DFT results

## Cu<sub>2</sub>Pt (P2<sub>1</sub>/m)
DFT-r2SCAN results
volume per atom: 13.0 Å³/atom

## GaAlZrHf<sub>5</sub>N<sub>2</sub> (Cm)
DFT-r2SCAN results
remark: doubtful: it includes the strain energy of another functional's geometry
mixing energy relative to Hf<sub>5</sub>ZrAl<sub>2</sub>N<sub>2</sub> and Hf<sub>5</sub>ZrGa<sub>2</sub>N<sub>2</sub> in the Cm structure: 0.113 meV per atom